When TiAgGa2 (I-4m2) is calculated with PBEsol, the heat of formation is -0.2 eV per atom.